a mean-field microkinetic model on RPBE//rev-vdW-DF2 (worse than guessing on published processes) run on thermal ALD of Cu on Cu(111) from Cu(P(CH3)3)Cp, then O2, then NH3, doses: 10 Pa for 2 s then 100 Pa for 10 s then 100 Pa for 10 s, with 5 s purges (remark: this model missed its lab check; the precursor already loosens a ligand as it lands; the model has no sink for the precursor's carbon, so any that stays limits growth; saturation is unsure, as dense layers rebuild the surface; no growth of Cu, with solid Cu3N (which is unstable to its elements at 300 °C, and so stands for an impure film) favoured; that may be false, as this functional puts deposition too far uphill) finished: net Cu growth per cycle (200 °C) = 0.00 atoms/nm²
RPBE on rescaled r2SCAN geometries run on Al [Fm-3m], Sᵢ, minimum-energy position, CN = 4 (S–Al), via dissociation of H₂S into dissolved S and free H₂ (remark: not checked against measurements) finished: solution energy (without zero-point energy) = 2.13 eV, solution energy (with zero-point energy from r2SCAN) = 2.06 eV